Calculations on Li3TlTe3 [Pm-3m, cubic] with PBEsol yield a theoretical VBM–CBM gap of 0.0 eV.
With mBJ, we obtain for V2Co2SnSi [P-4m2] a theoretical VBM–CBM gap of 0.7 eV.
Calculations on a two-dimensional crystal of Si4H with HSE06 yield a theoretical VBM–CBM gap of 1.4 eV.
With PBEsol+D3(BJ), we obtain for a two-dimensional crystal of aluminum fluoride oxide (AlOF) [Pmmn, orthorhombic] (number of layers: 2) a theoretical VBM–CBM gap of 5.6 eV.